## fluorinated wurtzite ZnO(10$\bar{1}$0) with 11.9 F/nm², ligand transfer F* + AlCl(CH3)2 → Cl* + AlF(CH3)2, which hands Cl to a top Zn atom (originally bonded to 4 F and 1 O; already with 1 Cl in place of as many F), in-plane supercell area: 1.34 nm2
r2SCAN+rVV10 results
remark: this method missed its lab check on barriers; a higher saddle may lie on the way; a lower path may exist; the surface is metastable, as it has a lower form
E$_{a}$ from the adsorbed state: 0.14 eV
apparent activation barrier relative to the separated reactants: -1.88 eV
reverse barrier from the adsorbed products: 0.53 eV
max_(i<j) (E$_{j}$ − E$_{i}$) along the reaction path, including desorption: 1.76 eV

## methylated amorphous SiO2 (a model of SiOCH), with 2.8 Si-CH3 and 1.4 OH per nm², reaction O-H* + Ru(tmm)(CO)3 → O-Ru(CO)3(tmm·H)* (Ru(tmm)(CO)3 = tricarbonyl(trimethylenemethane)ruthenium) at a full inhibitor layer of acetic acid (bound by AcOH + OH* → C2H3O2* + H2O; 0.7 per nm²), 1.45 nm² cell
HSE06-D3(BJ)//r2SCAN+rVV10 results
remark: not checked against measurements; one patch of a glass that a learned potential made; the slab may have a lower form
ΔE$_{TS}$ (vs. separated reactants): 2.13 eV
activation barrier relative to the adsorbed state: 2.71 eV
increase in TS energy caused by the inhibitor, relative to the uninhibited surface, each at its best site: 1.69 eV
E(adsorbed products) − E(separated reactants): 1.16 eV

## O vacancy decorated with NH near the interface of amorphous SiO$_{2}$ on amorphous InGaZnO$_{4}$, distance from interface 1 into the amorphous InGaZnO$_{4}$: 0.8 Å
TASK results
remark: one site in one model; one charge is only metastable; the same calculation in HSE06 missed its lab check
Fermi level above the amorphous InGaZnO$_{4}$ VBM at which charge states +1 and 0 have equal formation energy: -0.12 eV

## substitutional phosphorus impurity on a host site 4.0 Å below the stepped (321) face of molybdenum
rev-vdW-DF2 results
remark: this method missed its lab check on pure metals
formation energy of substitutional P at the Mo site relative to PH$_{3}$(g) − 3/2 H$_{2}$(g) and Mo(s): -0.17 eV

## CoSi in P213, Fe on Co's site
r²SCAN results
remark: not checked against measurements; it's magnetic in only some functionals
relative formation energy of Fe (most stable site = 0) under extreme Co-rich conditions, at which a native defect forms at no energy cost: 0.83 eV
relative formation energy of Fe (most stable site = 0) under extreme Si-rich conditions, at which a native defect forms at no energy cost: 0.00 eV
formation energy above that of the most favorable Fe site, for chemical potentials at the middle of their allowed range: 0.00 eV

## reaction 2 Ru(chd)(CO)3(g) + 6 SiH3Cl(g) → Ru2Si3(s) + 2 chd(g) + 3 SiCl2(g) + 6 CO(g) + 9 H2(g), chd: 1,3-cyclohexadiene
RPBE//rev-vdW-DF2 results
remark: this method missed its lab check, putting depositions too far uphill
reaction energy without zero-point or thermal corrections: 5.71 eV
free energy of reaction, ΔG$_{r}$, at 200 °C and a partial pressure of 1 bar for each gas: -2.54 eV
free energy of reaction, ΔG$_{r}$, at 300 °C and a partial pressure of 1 bar for each gas: -4.08 eV
free energy of reaction, ΔG$_{r}$, at 400 °C and a partial pressure of 1 bar for each gas: -5.62 eV

## 4H-carborundum, hydrogen–vacancy defect pair ($\mathrm{H_{i}}$–$\mathrm{V_{Si}}$), 4H polytype, charge -2, spin 1/2, on the quasi-cubic site of Si, about C1 symmetry, nucleus: C with 3 Si at 1.83 to 1.84 Å, with the most spin
HSE06 results
carbon-13 contact hyperfine coupling: 110 MHz
¹³C anisotropic hyperfine parameter b (A∥ = a + 2b): 60.0 MHz
spin density integrated over the atom's Voronoi cell: 0.681 electrons
net s-electron spin within the atom's projector augmented-wave sphere: 0.027 electrons
N$_{p}$↑ − N$_{p}$↓ in the atom's PAW sphere: 0.341 electrons

## gaseous IrCp(NH3), name: ammine(cyclopentadienyl)iridium
ωB97M-V//ωB97X-D3(BJ) results
remark: not checked against measurements
vertical IE: 5.74 eV
adiabatic ionisation potential (AIP): 5.62 eV
adiabatic EA (anion rearranges during geometry optimization): 0.15 eV
vertical detachment energy of the rearranged anion: 0.66 eV